Computed values

| Formula | Case | Theory | Remark | Result |
|---|---|---|---|---|
| bilayer of BiTeI (I-Bi-Te from the bottom) on BiTeI (Te-Bi-I from the bottom) midway between AbC AcB and AbC BaC stacking | sites lettered from the bottom, anions in capitals | LDA | not checked against measurements | stacking energy with respect to AbC AcB 18.85 meV per unit cell; distance from the top atomic plane of the lower layer to the bottom atomic plane of the upper layer 3.262 Å |
| bilayer of PtSSe (S-Pt-Se from the bottom) midway between AbC AcB and AbC BaC stacking | sites lettered from the bottom, anions in capitals | LDA | not checked against measurements | stacking energy with respect to AbC AcB 25.59 meV per unit cell; distance from the top atomic plane of the lower layer to the bottom atomic plane of the upper layer 2.786 Å; electrostatic potential jump from the vacuum below to the vacuum above 1111.2 mV |
| ZrSe2 under SnSSe (Se-Sn-S from the bottom), AbC BaC-stacked bilayer | sites lettered from the bottom, anions in capitals, strained to a common lattice | HSE06-D3(BJ) on r2SCAN+rVV10 geometries | not checked against measurements; sensitive to the layer spacing, which this method didn't relax | stacking energy with respect to AbC AcB 24.53 meV per unit cell |
| ZrSSe (S-Zr-Se from the top) on ZrS2 in the AbC CbA stacking | sites lettered from the bottom, anions in capitals, strained to a common lattice | LDA | not checked against measurements | stacking energy with respect to AbC AcB 56.09 meV per unit cell; distance from the top atomic plane of the lower layer to the bottom atomic plane of the upper layer 3.384 Å; electrostatic potential jump from the vacuum below to the vacuum above 144.0 mV |
| antiparallel bilayer of MgCl2 on PtSe2 with its upper layer shifted 1/6 of the cell's long diagonal from AbC CbA stacking | sites lettered from the bottom, anions in capitals, strained to a common lattice, AbC AcB is at 1/3 | r2SCAN+rVV10 | not checked against measurements | stacking energy with respect to AbC AcB 33.58 meV per unit cell; distance from the top atomic plane of the lower layer to the bottom atomic plane of the upper layer 3.569 Å; electrostatic potential jump from the vacuum below to the vacuum above 109.9 mV |
| ZrS2 under HfSSe (Se-Hf-S from the bottom), AbC BaC-stacked bilayer | sites lettered from the bottom, anions in capitals, strained to a common lattice | RPA@PBEsol on r2SCAN+rVV10 geometries | not checked against measurements; sensitive to the layer spacing, which this method didn't relax | stacking energy with respect to AbC AcB 10.33 meV per unit cell |
| antiparallel bilayer MgI2 halfway between the AbC AcB and AbC BaC stackings | sites lettered from the bottom, anions in capitals | r2SCAN+rVV10 | not checked against measurements | stacking energy with respect to AbC AcB 13.40 meV per unit cell; distance from the top atomic plane of the lower layer to the bottom atomic plane of the upper layer 3.708 Å |
| antiparallel bilayer of CdI2-type ZnBr2 on ZrSe2 with its upper layer shifted 5/6 of the cell's long diagonal from AbC CbA stacking | sites lettered from the bottom, anions in capitals, strained to a common lattice, AbC AcB is at 1/3 | r2SCAN+rVV10 | not checked against measurements | stacking energy with respect to AbC AcB 42.70 meV per unit cell; distance from the top atomic plane of the lower layer to the bottom atomic plane of the upper layer 3.556 Å; electrostatic potential jump from the vacuum below to the vacuum above 96.6 mV |
| CdI2-type ZnBr2 layer stacked antiparallel on SnSe2 in the AbC BaC configuration | sites lettered from the bottom, anions in capitals, strained to a common lattice | HSE06-D3(BJ) on r2SCAN+rVV10 geometries | not checked against measurements; sensitive to the layer spacing, which this method didn't relax | stacking energy with respect to AbC AcB 1.75 meV per unit cell |